Q: What does PET-MAD-S 1.6 (machine-learned potential) give for As$_{4}$Ga$_{3}$In$_{3}$Sb$_{2}$ (P3m1)?
A: The elastic constant C44 is 24.95 GPa, the Poisson's ratio (Hill average) is 0.279, the Vickers hardness (empirical estimate) is 4.203 GPa, the longitudinal speed of sound in a polycrystal is 4.066 km/s, the transverse speed of sound in a polycrystal is 2.252 km/s and the elastic Debye temperature is 247.0 K.

Q: What does DFT-PBEsol give for LaSTe$_{3}$Tl$_{2}$Y (Pm)?
A: The energy of formation is -1.1 eV per atom.

Q: What does LAK give for CsGeI$_{6}$Sb (P312) (P = 4 GPa)?
A: The volume is 41 Å³ per atom.

Q: What does MACE-MPA-0 (machine-learned potential) give for GaO$_{2}$STi$_{4}$ (P$\bar{6}$m2) (remark: doubtful: it relaxed to a cell whose proportions differ from the given one's by over 8%)?
A: The lowest optical phonon at the zone centre (negative if imaginary) is 94.13 cm⁻¹.

Q: What does SCAN+rVV10 give for Hf$_{2}$NZn (P6$_{3}$/mmc)?
A: The volume is 15 Å³ per atom.

Q: What does GAM give for NiCN$_{2}$ (nickel cyanamide) (R$\bar{3}$m) (under biaxial strain of -4.5% in the (0001) plane)?
A: The net moment is 0.0 μB per atom.

Q: What does DFT-HSE06 give for AuInNi$_{2}$ (P4/mmm)?
A: The lowest optical phonon at the zone centre (negative if imaginary) is 99.72 cm⁻¹.

Task: estimate the DFT-HSE06 result for inverse perovskite InNSc$_{3}$ (-1% strain applied along the [111] axis).
Answer: calculated band gap 0.0 eV

Task: estimate the r2SCAN0 result for Si (elemental silicon) (P2$_{1}$/m) (P = 2 GPa).
Answer: calculated smallest direct gap 1.565 eV
In the lab, Si (crystalline silicon, Fd-3m) at ambient pressure shows a smallest direct gap of 3.35 eV (E0' transition).

Q: What does DFT-PBEsol give for Cu$_{3}$S$_{4}$Sc (Cmmm)?
A: The volume is 15 Å³ per atom.

Q: What does optB86b-vdW give for LiSr2CuO4 (P4/mmm) (on the lattice of LiSr2AgO4) (remark: doubtful: the gap is so narrow that the bands may be crossed or inverted)?
A: The calculated smallest direct gap is 0.483 eV.

Task: estimate the PET-MAD-S 1.6 (machine-learned potential) result for Cl$_{2}$FRb (P4/mmm) (+1% strain applied along the [100] axis).
Answer: lowest optical phonon at the zone centre (negative if imaginary) 64.84 cm⁻¹

Task: estimate the DFT-r2SCAN result for AlNaSSe$_{2}$ (Cm) (using the NaTlSe$_{2}$S cell parameters).
Answer: mean distance to the nearest neighbour 2.339 Å and mean distance from the Al site to its 8 nearest neighbours 3.322 Å

Q: What does DFT-r2SCAN give for Hf$_{2}$InN (R3m)?
A: The energy of formation is -1.1 eV per atom.

Q: What does SevenNet-0 (machine-learned potential) give for CsNO3 (R3m)?
A: The bulk modulus is 16 GPa.
In experiments on CsNO3 (P31), the bulk modulus is 19.2 GPa.

Task: estimate the DFT-r2SCAN result for OSZn$_{2}$ (Pmmn).
Answer: hole mass (harmonic mean over directions) 0.593 m_e and highest zone-centre vibration of the computed cell 532.0 cm⁻¹